Calculated properties

formula  symmetry  theory  volume per atom [Å^3/atom]
Pt2Zn3In2  P63/mmc, no. 194  r2SCAN meta-GGA  18.1
La4Co3C5  C2/m, no. 12  r2SCAN meta-GGA  17.0
InTeCl  P21/c, no. 14  r2SCAN+rVV10  30.9
VCrZn4  F-43m, no. 216  r2SCAN meta-GGA  14.1